{"formula": "As2Se3", "case": "2D slab, uniaxial Δa/a0 = -0.8%, with a the shortest lattice vector", "xc": "GGA-PBEsol", "a-axis length [Å]": 4.117, "unit-cell parameter b [Å]": 12.03, "mean nearest-neighbour (NN) spacing [Å]": 2.396, "thickness between the outermost atoms [Å]": 2.938, "shortest As–neighbor distance in the first coordination shell [Å]": 2.379, "maximum distance from As to its first-shell neighbors [Å]": 2.464}